Computed values

HSEsol run on Hf2CuGe (P21/m) finished: calculated energy band gap = 0.0 eV
vdW-DF2 run on LuZnSn2 (P4/nmm), (100) surface plane, slab thickness = 8.5 Å finished: E_vac − EF = 4.2 eV
HSE06 run on GeTe2 (I-42d), (110) surface, 8.3 Å film finished: CBM depth below vacuum = 4.0 eV
PET-OMat-S (machine-learned potential) run on Rh4NiZn (C2/m), (010) surface plane, slab thickness = 7.9 Å finished: γ_surf = 2.3 J/m²
HISS run on RbKNaSb (F-43m), (110) surface plane, slab thickness = 14.4 Å finished: calculated lowest direct band-gap energy E_dir = 0.972 eV
r2SCAN run on La2PtAs2 (P63/mmc) finished: atomic volume = 25 Å³/atom
MACE-MPA-0 (machine-learned potential) run on Ti3GaO6 (R3) finished: Voigt–Reuss–Hill shear modulus = 62.44 GPa, VRH-averaged elastic modulus E = 169.7 GPa, highest Γ-point phonon frequency of the simulation cell = 460.3 1/cm, ΔE_mix vs. R-3c Ga2O3 and R-3c Ti2O3 = 42.29 meV per atom, Hill-averaged Poisson ratio = 0.359, longitudinal wave velocity of the polycrystalline aggregate = 7.643 km/s
SevenNet-l3i5 (machine-learned potential) run on BSiPN4 (R3), neutral antisite Si on the P sublattice (Si_P), 49-atom supercell, elemental reference states finished: energy of formation = -0.2 eV
PBEsol run on Nb2Mo (I4/mmm) finished: D(E) averaged from about 0.2 eV below to about 0.2 eV above EF = 0.878 states/eV per atom, average band velocity magnitude at EF = 5.536 10⁵ m/s
PBEsol run on La2PdZnAs2O2 (P-4m2), Se atom occupying an As lattice site (Se_As), substitution level 1/8 finished: D(E) averaged from about 0.4 eV below to about 0.4 eV above EF = 0.358 states/eV per atom
r2SCAN run on Al5NP3As (Imm2), (010) surface, 3.8 Å film (remark: doubtful: it includes the strain energy of another functional's geometry) finished: γ_surf = 0.8 J/m²
HSE06 run on CaPt4Ag (F-43m), neutral Pt vacancy, 24-atom cell finished: D(E) averaged from about 0.4 eV below to about 0.4 eV above EF = 0.432 states/eV per atom
HSE06 run on CaMn2SnO6 (R3), Cd atom occupying a Mn lattice site (Cd_Mn) (site 2 of 2), substitution level 1/8 finished: unit-cell parameter a = 5.269 Å, c-axis length = 14.71 Å, average distance from the impurity site to the 6 nearest atoms = 2.301 Å, lattice volume change on a per-atom basis = 1.436 %
rMS-RPBEl run on SrLaCoH6 (F-43m) finished: calculated energy band gap = 0.0 eV
PBEsol+DMFT run on Ti2NiAl3, (10-10) film, about 9 Å thick (on the ordered crystal's own axes), with Si for the outermost Al finished: largest screened d-shell local moment in the paramagnetic phase = 0.446 μ_B, largest instantaneous d-shell moment m_inst = 1.698 μ_B, quasiparticle mass enhancement = 1.354
r2SCAN run on Al3B3P4As2 (P3m1), neutral antisite As on the B sublattice (As_B) (next to 3 As and 1 P), 48-atom supercell finished: calculated energy of the lowest unoccupied state relative to the highest occupied state = 0.000 eV
r2SCAN run on A15 elemental chromium, substitutional Hf atom (Hf_Cr) (14-fold site), substitution level 1/32 finished: unit-cell parameter a = 4.546 Å, average distance from the impurity site to the 14 nearest atoms = 2.709 Å, lattice volume change on a per-atom basis = 2.524 %
PET-OMat-S (machine-learned potential) run on NiTi (P21/m), (001) surface plane, slab thickness = 13.9 Å finished: γ_surf = 1.6 J/m²
HSE06 run on Zr2Ta2MoC5 (Imm2), (010) surface plane, slab thickness = 6.8 Å finished: calculated energy band gap = 0.0 eV
r2SCAN run on TiAuAl (P-6m2), (11-20) surface plane, slab thickness = 10.9 Å finished: γ_surf = 1.8 J/m²
r2SCAN run on Pd8SbTe2 (C2/m), (100) surface plane, slab thickness = 14.2 Å finished: D(E) averaged from about 0.2 eV below to about 0.2 eV above EF = 0.410 states/eV per atom
PBEsol run on MgCd3Se4 (P-43m), Bi atom occupying a Se lattice site (Bi_Se), substitution level 1/16 finished: calculated widest DOS gap near the Fermi level EF = 0.412 eV, calculated energy of the lowest unoccupied state relative to the highest occupied state = 0.000 eV
PET-OMat-S (machine-learned potential) run on Mn2FeAs (F-43m), (110) surface, 6.0 Å film finished: γ_surf = 1.4 J/m²
WC run on Hf2FeIn (P4/mmm), (110) surface plane, slab thickness = 6.4 Å finished: E_vac − EF = 3.8 eV